Calculated properties

Compound  Symmetry  Functional  Wavenumber of the lowest-lying optical phonon at the Brillouin zone centre (negative if imaginary) [1/cm]
ScTaPd2Si2 (scandium tantalum palladium silicide)  R3m  PET-OMat-S (machine-learned potential)  81.46